DFT results

We ran r²SCAN on rhombohedral In4Al3As2Sb5 (space group R3m) (uniaxial strain ∥ [0001]: +2%) and found that its cell volume per atom is 31.1 Å³ per atom.
When rhombohedral MgPb2Sn2Se5 (space group R3m) is calculated with HSE, the cell volume per atom is 26.8 Å³ per atom.
We ran LDA on Y4OS3 (space group Cmmm) and found that its cell volume per atom is 18.3 Å³ per atom.
We ran HSE on Cu2ZnIn2Se3S2 (space group Cm) and found that its cell volume per atom is 23.2 Å³ per atom.